{"formula": "dehydrated amorphous SiO2 surface exposing strained silicon atoms and bearing 1.4 free OH groups per square nanometer", "case": "C atom (bonded to 2 H, C and N; one of 3 alike) of intact adsorbed NEt3, θ = 0.69 nm⁻²", "xc": "HSE06 ΔSCF on r2SCAN+rVV10 geometries", "remark": "its lab check passed, but had no case like this; one small patch, and a learned potential made the glass; the surface is metastable, as it has a lower form", "C 1s core-level binding energy (CLBE, from the surface's pre-adsorption vacuum level, aligned to one measured peak) [eV]": 292.15}
{"formula": "clean Ru(0001)", "case": "C atom (in CO; bonded to O, and to 3 Ru of the surface) of the adsorbed product of the step Ru(dmbd)(CO)3 → Ru(dmbd)(CO)2* + CO* (dmbd = 2,3-dimethylbutadiene), θ = 0.99 nm⁻²", "xc": "r2SCAN ΔSCF on r2SCAN+rVV10 geometries", "remark": "its lab check passed, but had no case like this; the product may have lower forms", "C 1s binding energy (referenced to the Fermi level, calibrated to one measured line) [eV]": 284.98}
{"formula": "bare monoclinic HfO2(-111)", "case": "C atom (in C5H7O2; bonded to O and 2 C; one of 2 alike) of reacted acetylacetone (enol) (split into C5H7O2 (on Hf) and H (on O)), coverage 0.76 per nm²", "xc": "HSE06 ΔSCF on r2SCAN+rVV10 geometries", "remark": "its lab check passed, but had no case like this; other products may be lower; less sure, as electrons probably drifted into a level that the hole pulls down", "C 1s core-level binding energy (CLBE, from the surface's pre-adsorption vacuum level, aligned to one measured peak) [eV]": 292.52}
{"formula": "clean Mo(110)", "case": "C atom (in CH3; bonded to 3 H, and to 3 Mo of the surface) of the adsorbed product of the step GaMe3 → GaMe2* + Me*, θ = 0.89 nm⁻²", "xc": "r2SCAN ΔSCF on r2SCAN+rVV10 geometries", "remark": "its lab check passed, but had no case like this; the product may have lower forms", "C 1s binding energy (referenced to the Fermi level, calibrated to one measured line) [eV]": 284.20}
{"formula": "clean Si(100)-p(2×2) with buckled dimers", "case": "C atom (in C9H17HfN2; bonded to 3 H and N; one of 4 alike) of the adsorbed product of the step HfCp(NMe2)3 → Hf(C5H5)(NMe2)2* + NMe2*, θ = 0.85 nm⁻²", "xc": "r2SCAN ΔSCF on r2SCAN+rVV10 geometries", "remark": "its lab check passed, but had no case like this; the product may have lower forms", "C 1s core-level binding energy (CLBE, from the surface's pre-adsorption vacuum level, aligned to one measured peak) [eV]": 290.75}